{"compound": "ZrNaS2", "space_group": "No. 166", "method": "DFT (PBEsol)", "DOS near E_F (about ±0.2 eV) [states/eV per atom]": 0.390, "average electron speed at the Fermi level [10⁵ m/s]": 5.184}
{"compound": "Cu2PdPt8", "space_group": "No. 12", "method": "v2-sregTM", "DOS near E_F (about ±0.4 eV) [states/eV per atom]": 1.151}
{"compound": "CsGeBiBr6", "space_group": "P312", "system": "(11-20) surface, 14.5 Å film", "method": "HSE12s", "IP [eV]": 7.0}
{"compound": "IGZO (InGaZnO4)", "space_group": "No. 160", "system": "iridium dopant on a gallium site, 1/4 substitution", "method": "DSH", "remark": "doubtful: differences from other cells or methods may come from unequal k-meshes, smearings or other settings", "maximum local spin moment [μ_B]": 1.517}